Simulation summary

| compound | symmetry | system | theory | result |
|---|---|---|---|---|
| PtCo | - | thin (112̄0)-oriented layer, film thickness ~8 Å, {110}-oriented with respect to the parent cubic axes | vdW-DF-cx | density of states within about 0.2 eV of the Fermi level 1.267 states/eV per atom; spin polarisation near the Fermi level -64.47 %; largest spin moment on one atom 1.983 μB |
| hexagonal close-packed metallic rhodium | - | (101̄1) face, 12.3-Å-thick slab | GGA-PBEsol | density of states within about 0.2 eV of the Fermi level 1.675 states/eV per atom |
| metallic lead (Pb) | - | thin (0001)-oriented layer, approximately 15 Å thick, with Sn on the outermost Pb sites | PW91 | density of states within about 0.2 eV of the Fermi level 0.676 states/eV per atom |
| Ta₃CN₂ | Imm2 | (010) face, 13.5-Å-thick slab | GGA-PBEsol | density of states within about 0.2 eV of the Fermi level 0.369 states/eV per atom |